DFT results

scalar-relativistic LDA gives an isolated pair of neutral F and Sn atoms (lowest electronic state found, relative to the separate atoms) (remark: not checked against measurements) a pair interaction energy at an interatomic distance of 1.1 Å of 40.75 eV, a pair interaction energy at an interatomic distance of 1.2 Å of 21.78 eV, a pair interaction energy at an interatomic distance of 1.3 Å of 10.00 eV, a pair interaction energy at an interatomic distance of 1.4 Å of 2.844 eV, a pair interaction energy at an interatomic distance of 1.5 Å of -1.418 eV and a pair interaction energy at an interatomic distance of 1.6 Å of -3.876 eV.
scalar-relativistic CCSD(T) gives the N–S pair (neutral atoms, isolated) (lowest state found, E(AB) − E(A) − E(B)) (remark: not checked against measurements) a pair interaction energy at an interatomic distance of 0.8 Å of 67.33 eV, a pair interaction energy at an interatomic distance of 0.9 Å of 35.20 eV, a pair interaction energy at an interatomic distance of 1 Å of 16.32 eV, a pair interaction energy at an interatomic distance of 1.1 Å of 5.613 eV, a pair interaction energy at an interatomic distance of 1.2 Å of -0.215 eV and a pair interaction energy at an interatomic distance of 1.3 Å of -3.157 eV.
scalar-relativistic CCSD(T) gives the He–Co pair (neutral atoms, isolated) (lowest state found, E(AB) − E(A) − E(B)) (remark: not checked against measurements) a pair interaction energy at an interatomic distance of 0.25 Å of 759.2 eV, a pair interaction energy at an interatomic distance of 0.3 Å of 491.4 eV, a pair interaction energy at an interatomic distance of 0.35 Å of 329.3 eV, a pair interaction energy at an interatomic distance of 0.4 Å of 227.9 eV, a pair interaction energy at an interatomic distance of 0.45 Å of 162.6 eV and a pair interaction energy at an interatomic distance of 0.5 Å of 119.1 eV.
scalar-relativistic r²SCAN gives an isolated pair of neutral Si and Zn atoms (lowest electronic state found, relative to the separate atoms) (remark: not checked against measurements) a pair interaction energy at an interatomic distance of 0.5 Å of 819.2 eV, a pair interaction energy at an interatomic distance of 0.6 Å of 479.1 eV, a pair interaction energy at an interatomic distance of 0.7 Å of 278.1 eV, a pair interaction energy at an interatomic distance of 0.8 Å of 161.1 eV, a pair interaction energy at an interatomic distance of 0.9 Å of 96.94 eV and a pair interaction energy at an interatomic distance of 1 Å of 60.95 eV.
scalar-relativistic r²SCAN gives the Li–Ni pair (neutral atoms, isolated) (lowest state found, E(AB) − E(A) − E(B)) (remark: not checked against measurements) a pair interaction energy at an interatomic distance of 0.07 Å of 10359.1 eV, a pair interaction energy at an interatomic distance of 0.1 Å of 6078.6 eV, a pair interaction energy at an interatomic distance of 0.125 Å of 4254.3 eV, a pair interaction energy at an interatomic distance of 0.15 Å of 3117.6 eV, a pair interaction energy at an interatomic distance of 0.2 Å of 1803.3 eV and a pair interaction energy at an interatomic distance of 0.25 Å of 1107.5 eV.
scalar-relativistic PBE0 predicts that the O–Sb pair (neutral atoms, isolated) (lowest state found, E(AB) − E(A) − E(B)) (remark: not checked against measurements) has a pair interaction energy at an interatomic distance of 0.2 Å of 7599.2 eV, a pair interaction energy at an interatomic distance of 0.25 Å of 4688.4 eV, a pair interaction energy at an interatomic distance of 0.3 Å of 3078.7 eV, a pair interaction energy at an interatomic distance of 0.35 Å of 2139.0 eV, a pair interaction energy at an interatomic distance of 0.4 Å of 1544.9 eV and a pair interaction energy at an interatomic distance of 0.45 Å of 1131.0 eV.
scalar-relativistic ωB97M-V gives the He–Ti pair (neutral atoms, isolated) (lowest state found, E(AB) − E(A) − E(B)) (remark: not checked against measurements) a pair interaction energy at an interatomic distance of 2 Å of 0.638 eV, a pair interaction energy at an interatomic distance of 2.2 Å of 0.479 eV and a pair interaction energy at an interatomic distance of 2.4 Å of 0.348 eV.
scalar-relativistic MP2 gives the Be–Sn pair (neutral atoms, isolated) (lowest state found, E(AB) − E(A) − E(B)) (remark: not checked against measurements) a pair interaction energy at an interatomic distance of 0.4 Å of 811.9 eV, a pair interaction energy at an interatomic distance of 0.45 Å of 600.7 eV, a pair interaction energy at an interatomic distance of 0.5 Å of 457.9 eV, a pair interaction energy at an interatomic distance of 0.6 Å of 274.9 eV, a pair interaction energy at an interatomic distance of 0.7 Å of 165.2 eV and a pair interaction energy at an interatomic distance of 0.8 Å of 101.7 eV.